Simulation summary

compound & case & functional & remark & maximum displacement of the membrane atoms [Å] & total spin moment M$_s$ [μ_B] \\
\hline
one HF molecule on free-standing monolayer 1H-WS2 with two S vacancies, one in each face and as close as they can be & dissociated and chemisorbed & r²SCAN+rVV10 & one such state, which may not be the lowest & 0.22 & 0.00 \\